Computed values

| crystal | symmetry | system | theory | remark | result |
|---|---|---|---|---|---|
| MgY3N | Pm-3m | biaxially strained by -1.5% in the (001) plane | SCAN | - | volume 22.6 Å³/atom |
| Ba3Zn2P4 | C2/m | - | PBEsol | without LO-TO splitting | highest zone-center phonon frequency 415 cm-1 |
| LiZrAsO5 | C2/c | - | PBEsol | doubtful | hole mass (harmonic mean over directions) 0.737 m_e |
| WMo2Cr | P4/mmm | - | PBEsol | - | formation energy 0.06 eV/atom |
| Cu2HfP2 | P-3m1 | - | r2SCAN+rVV10 | - | volume 15.1 Å³/atom |
| Sr3SSe2 | Immm | - | r2SCAN | doubtful | mean electron effective mass 0.40 m_e |
| Li2HgSnSeTe3 | Cm | +0.8% uniaxial strain along [010] | PBEsol | - | lowest optical phonon at the zone centre (negative if imaginary) 30.64 cm⁻¹ |
| LaYPtZn | Amm2 | - | r2SCAN+SOC | - | formation energy -0.79 eV/atom |
| Mn2Co3Tl | Cmmm | keeping the Mn2Co3Al lattice | HISS | - | net magnetic moment 2.27 μB/atom |
| Na2MgH4 | I4/mmm | - | PBEsol | without LO-TO splitting | highest zone-center phonon frequency 1496 cm-1 |
| Ir3NiSi2 | P-4m2 | - | SCAN+rVV10 | - | formation energy -0.54 eV/atom |
| Cd2Sn3O8 | C2/m | at p = 3 GPa | PBEsol | without LO-TO splitting | highest zone-center phonon frequency 646 cm-1 |
| ordered Cs1.5K0.5AgP | Pm | - | PET-OMat-S+D3(BJ) (machine-learned potential) | - | volume 32.5 Å³/atom |
| ordered InP0.5As0.5 | P2_1/m | - | LDA | - | lowest optical phonon at the zone centre (negative if imaginary) 38.15 cm⁻¹ |
| Ca2LaTaO6 | R-3 | - | HSE06 | - | theoretical band gap 5.37 eV |
| beta-ZrSi | Cmcm | +2% biaxial strain in the (010) plane | HSE06 | - | lowest optical phonon at the zone centre (negative if imaginary) 145.1 cm⁻¹ |
| Cl3F | Cmc2_1 | at p = 2 GPa | PET-OMAD-S+D3(BJ) (machine-learned potential) | without LO-TO splitting | highest zone-center phonon frequency 501 cm-1 |
| BaSrBiTaO6 | Cm | - | LC-ωPBE | - | theoretical band gap 8.49 eV |
| Mg2Hg2Zn3Te7 | R3m | - | r2SCAN | - | hole mass (harmonic mean over directions) 0.221 m_e |
| Hf2Zr3N4 | P-3m1 | - | PBEsol | - | volume 12.9 Å³/atom |
| MgCd2Se2Te | Cm | - | PET-OMAD-S (machine-learned potential) | - | highest zone-centre vibration of the computed cell 295.6 cm⁻¹ |
| Ta5Mo | P2/m | - | r2SCAN+D3(BJ)-ATM+SOC | - | density of states within about 0.4 eV of the Fermi level 1.089 states/eV per atom |
| ordered Hf1.5Zr0.5Pd3Ag | I4mm | - | PBEsol | - | volume 16.9 Å³/atom |
| FrInS2 | C2/c | - | PBEsol | - | hole mass (harmonic mean over directions) 1.263 m_e |